First-principles data

With finite-field PBEsol, we obtain for those unreacted Si-H bonds that were held in place (9 per cell) around the step Si2H6(g) → SiH3* + SiH3* (at two bonded surface atoms (bare Si and bare Ge)) on H/Si(110) (H-capped everywhere but the reacting site) (1.3 nm² per periodic cell) (remark: not checked against measurements; the product may have lower forms; each bond is taken as a local mode) a total IR intensity of their stretching modes after the reaction step (electric field normal to the surface) of 47 km/mol.

Calculations on the metal atom (of those within 4 Å) whose 1s level changes most at interstitial H (charge +1) in amorphous In-Ga-Zn oxide (In:Ga:Zn = 2:1:2) with LAK ΔSCF on r2SCAN geometries (remark: not checked against measurements; a learned potential made the glass; without the cell's charged background, about 0.2 eV higher per unit of positive charge; some sites aren't minima in HSE06; some sites include a lasting rearrangement of the glass) yield a Zn 2p XPS binding-energy shift from the element's average in the defect-free film (mean over 14 Zn-occupied sites) of 0.04 eV, a lowest Zn 2p chemical shift from the mean zinc binding energy in the defect-free film (14 sites where the atom is zinc) of -0.74 eV and a Zn 2p BE shift vs. the defect-free film's Zn mean (highest of 14 sites occupied by Zn) of 0.66 eV.

With PBEsol on HSE06 geometries, we obtain for a Si vacancy (charge +2; 5.3 Å into the 4H-SiC from the interface; nearest its centre are C at 0.5 Å, C at 1.6 Å and C at 1.6 Å) in a stack of SiO2 layer on the 4H-SiC(11-20) surface (remark: atoms' shifts narrowly missed their lab check; one small model of the interface; atoms move off their sites) a defect-induced Si 2p core-level binding energy shift (initial-state approximation, mean of 2 atoms at 3.1 Å from the defect centre, lower-valued of 2 groups there) of 0.75 eV, a defect-induced Si 2p core-level binding energy shift (initial-state approximation, mean of 2 atoms at 3.1 Å from the defect centre, higher-valued of 2 groups there) of 0.88 eV, an average initial-state Si 2p BE shift due to the defect for 3 atoms 3.2 Å from its center of 1.26 eV and an initial-state C 1s binding energy shift due to the defect, for a single atom 3.5 Å from the defect centre of 1.09 eV.

With r2SCAN+rVV10, we obtain for monoclinic (P21/c) HfO2 with Mg on 3.12% of the cation sites and W on 3.12% of the cation sites (stress-free, one quasi-random Hf30MgWO64 cell) a mean Born charge of magnesium of 2.37 e, a mean Born charge of hafnium of 5.15 e, a mean Born charge of tungsten of 6.66 e and a mean Born charge of oxygen of -2.55 e.

With HSE06 ΔSCF on r2SCAN+rVV10 geometries, we obtain for a surface O atom (bonded to H and 3 Cu; donating an H bond to O; 0.2 Å below the adsorbate-free surface's top heavy atom) beside reacted CF3COOH (split into C2F3O2 (on Cu) and H (on O)) on bare Cu2O(111) (coverage 0.81 per nm²) (remark: its lab check passed, but had no case like this; another termination may be more stable; the surface is metastable, as it has a lower form; includes a rearrangement of the slab; other products may be lower) an O 1s core ionization energy (relative to the vacuum level of the surface with no adsorbate, calibrated using one experimental peak) of 537.03 eV and an O 1s binding energy shift relative to the substrate peak of 1.36 eV.

With PBEsol ΔSCF on r2SCAN+rVV10 geometries, we obtain for an F atom (bonded to 2 Hf of the surface; F-surface Hf 2.04 to 2.53 Å) of the adsorbed product of the step WF5* → WF4* + F* (earlier: WF6 dissociates at its bond to F) on bare, unpassivated (-111) surface of the monoclinic polymorph of HfO2 (at a coverage of 0.76/nm²) (remark: not checked against measurements; the product may have lower forms) a F 1s XPS chemical shift referenced to the F atom bonded to W in the free WF6 molecule of -4.03 eV.

Calculations on HI(ads) on CH3-precovered Ru(0001) with a CH3 areal density of 6.9 × 10^14 cm⁻² (slab cell with a surface area of 1.02 nm²) with rev-vdW-DF2 yield an internal I-H bond length of the adsorbate of 1.64 Å.

With GGA-PBEsol, we obtain for the band of the C-C stretch of CH3 bonded to C (mixed with the symmetric N-C stretch of CH bonded to two C and N; the 3rd highest in wavenumber of 3 such; one mode per cell) at the reacting site after the step SiH3(NiPr2) → SiH3* + NiPr2* on Mo(110) (clean) (1.1 nm² per periodic cell) (remark: the product may have lower forms) an average length of the stretching bonds of 1.523 Å.

Calculations on the complex formed by a La-for-Zr substitution and a Ti-for-Zr substitution (La_Zr–Ti_Zr) in monoclinic ZrO2 (charge -2, spin 1/2, about C1 symmetry, nucleus: Zr with 7 O at 2.05 to 2.32 Å, 3.55 Å from the atom with the most spin) with PBEsol on HSE06 geometries yield a spin density integrated over the atom's Voronoi cell of 0.013 electrons.

Calculations on an O vacancy in the interfacial region of orthorhombic HfO2(100) on amorphous SiO2 (distance to interface 1 = 0.6 Å, in a-SiO2, nearest neighbors 1 × Hf, 1 × Si) with HISS (remark: one site in one model; the carrier is trapped on other atoms nearby; not converged with the cell's size; the same calculation in HSE06 missed its lab check) yield an ε(0/-2) above the valence band of orthorhombic-phase HfO2 of 6.17 eV.

Calculations on Al at the coherent interface of Rh(111) with Ru(0001) (one solute atom per 0.75 nm², matched at 1:1 surface cells, rotated by 0°, Ru strained by -0.6% and -0.6%) with RPBE (remark: the same calculation in r2SCAN missed its lab check; an idealized interface, with no sites tried inside the Ru; the conductor would break within itself first) yield a change in Griffith work of interfacial separation per solute atom (Rice-Wang, negative if embrittling), solute on the rhodium fracture surface of -0.29 eV.

With r2SCAN+rVV10, we obtain for the etch step (*Ge)Si(OH)3 + HF(g) + H2O(g) → *GeH + H2O(g) + SiF(OH)3(g) (HF breaking the last Si-Ge back bond, with H2O as the proton's relay) on hydrogen-terminated germanium (111) with one Ge-H bond per top-layer atom (A_cell = 1.25 nm²) a change in perpendicular dipole moment per cell from the starting surface to the end of the step (positive towards the vacuum, any evolved gas removed) of -0.08 e Å.

Calculations on the reaction Ni(iPr-amd)2* → Ni(CH3CH(CH2)NC(CH3)NCH(CH3)CH3)(iPr-amd)* + H* on Al/Ni-terminated NiAl(110) precovered with 4.9 C2H5 per nm² (1.64 nm² cell, iPr-amd: N,N'-diisopropylacetamidinate) with harmonic transition-state theory on r2SCAN+rVV10//rev-vdW-DF2 (remark: the same calculation in rev-vdW-DF2 missed its lab check on clean surfaces' barriers; the barrier may be too high, as the path starts above the reactants' lowest state; may be too fast, as any rise to the separated fragments isn't counted) yield a base-10 logarithm of the forward reaction rate constant in s⁻¹ at 200 °C of -9.3, a base-10 logarithm of the forward reaction rate constant in s⁻¹ at 300 °C of -5.7, a base-10 logarithm of the forward reaction rate constant in s⁻¹ at 400 °C of -3.1 and a log10 of the reactive uptake coefficient at 300 °C, excluding site blocking by the layer of -16.6.

Calculations on the band of the C-O stretch of CO bonded to Ru (the higher in wavenumber of 2 such; one mode per cell) at the reacting site after the step Ru(chd)(CO)3 → Ru(chd)(CO)2* + CO (chd = 1,3-cyclohexadiene) on β-Si3N4(0001) with 6.0 NH2/nm² and 6.0 NH/nm² (1.5 nm² per periodic cell) with GGA-PBEsol (remark: not checked against measurements; the product may have lower forms) yield an IR intensity per cell with the field normal to the surface of 0.6 km/mol.

Calculations on an O atom (bonded to 3 Ga; to 1 In and 3 Ga without the defect; 3.97 Å from the defect) at an O vacancy holding one H (charge -1; as H on metal; the missing O was bonded to 1 In, 1 Ga and 1 Zn; nearest metals Ga at 1.5 Å, In at 1.8 Å, Zn at 2.3 Å, In at 3.4 Å and Ga at 3.6 Å) in amorphous In-Ga-Zn oxide (In:Ga:Zn = 1:4:1) with HSE06 on r2SCAN geometries (remark: such values missed their lab check; a learned potential made the glass; metals trap two of the electrons, and in HSE06 such forms are almost never as stable as charge +1) yield a C_Q(¹⁷O) of 4.46 MHz.

Calculations on an Al atom (bonded to 4 O at 1.75 to 1.94 Å and 1 Al at 2.67 Å; 2.7 Å from the defect's centre; 5.3 Å into the amorphous Al2O3 from the interface) at an O vacancy (charge -2; 5.2 Å into the amorphous Al2O3 from the interface) in a stack of amorphous Al2O3 on amorphous SiO2 with HSE06 ΔSCF (remark: atoms' shifts narrowly missed their lab check; one small model of the interface; the frozen core made Al's shifts 12% off in test molecules) yield an Al 2p CLS vs. mean BE inside defect-free a-Al2O3 of -1.61 eV.

With LAK on r2SCAN geometries, we obtain for an O atom (bonded to 4 In; 2.72 Å from the defect) at interstitial H (charge -1; as a hydroxyl; nearest metals Zn at 2.5 Å, In at 2.6 Å, In at 2.8 Å, In at 2.9 Å and In at 3.3 Å) in amorphous In-Ga-Zn oxide (In:Ga:Zn = 10:1:1) (remark: such values missed their lab check; a learned potential made the glass; it may ionize in a larger cell; metals trap two of the electrons, and in HSE06 such forms are almost never as stable as charge +1; the sign means little, as η is near 1) a C_Q(¹⁷O) of -3.10 MHz.

With RPBE on r2SCAN geometries, we obtain for interstitial V in amorphous Ta39Al14N47 (starting positions at the largest voids, after relaxation, mean over sites) (remark: the same calculation in r2SCAN missed its lab check; a learned potential made the glass; single hops understate the barrier to diffusion) a migration barrier of the lowest-energy single hop, relative to its starting site of 1.11 eV and a solution energy at the saddle point of the lowest-barrier hop, relative to bulk V of 2.20 eV.

Calculations on a free-standing (101) film of 6 cation layers cut from anatase (I41/amd) TiO2 (2×1 cell, bare, doped with 2 Al for Ti and 1 O vacancy per 39 Å² cell, dopants in the second cation layer) with one-shot HSE06 on r2SCAN+rVV10 orbitals and geometries (remark: not checked against measurements; the k-mesh can miss a band edge) yield an E_vac − E_VBM at the surface closest to the dopants of 8.50 eV and an ionisation energy of the far face of 8.38 eV.

With LAK on r2SCAN geometries, we obtain for an O atom (bonded to 1 Ga and 3 Zn; 2.88 Å from the defect) at an O vacancy (charge +2; the missing O was bonded to 1 Ga and 3 Zn; nearest metals Zn at 2.5 Å, Zn at 2.7 Å, Zn at 2.8 Å, Zn at 2.9 Å and Ga at 3.0 Å) in non-crystalline Ga-Zn oxide of metal composition Ga:Zn = 1:2 (remark: such values missed their lab check; a learned potential made the glass; includes a lasting rearrangement of the glass) a C_Q(¹⁷O) of 3.30 MHz.

Calculations on a Si atom (in C2H8NSi; bonded to 2 H and N, and to O of the surface) of reacted SiH3(NMe2) (split into C2H8NSi (on O) and H (on Si)) on dried amorphous SiO2 substrate with exposed, strained silicon sites and 1.4 × 10¹⁴ free OH groups per cm² (at a coverage of 0.69/nm²) with HSE06 ΔSCF on r2SCAN+rVV10 geometries (remark: its lab check passed, but had no case like this; one small patch, and a learned potential made the glass; the surface is metastable, as it has a lower form; other products may be lower) yield a Si 2p3/2 core ionization energy (relative to the vacuum level of the surface with no adsorbate, calibrated using one experimental peak) of 107.34 eV and a Si 2p3/2 binding energy shift relative to the substrate peak of -1.51 eV.

With optB88-vdW//rev-vdW-DF2, we obtain for the reaction CH3C* + O* → CH2C* + OH* on Rh(100) (remark: the same calculation in rev-vdW-DF2 missed its lab check) an ETS − EIS, with the reactants adsorbed separately as the initial state of 1.37 eV.

Calculations on the reaction Al(CH3)2* + H* → AlCH3* + CH4(g) (elimination from an adsorbed fragment; the group's CH3 leaves with the other site's H) at two bonded surface atoms (Al-H and N-Al(CH3)2) on AlN(10-10), otherwise clean (A_cell = 1.23 nm²) with r2SCAN+rVV10 (remark: the saddle covers only a later part of the step; the surface rearranged as it relaxed; charges from the smooth valence density) yield a net charge on the reacting H atom from Bader analysis of the transition state of -0.20 e and a net charge on the reacting C atom from Bader analysis of the transition state of -0.55 e.

Calculations on interstitial I in Pd in Fm-3m (under 1 bar of I2, if no compound forms) with r2SCAN+rVV10 on rescaled r2SCAN geometries (remark: not checked against measurements; run without spin, though r2SCAN would give the crystal moments; the small cell strains the interstitial, raising its energy) yield a log10 of the iodine solubility (atoms per host atom) at 100 °C of -60.5, a log10 of the iodine solubility (atoms per host atom) at 400 °C of -35.4 and a log10 of the iodine solubility (atoms per host atom) at 800 °C of -23.7.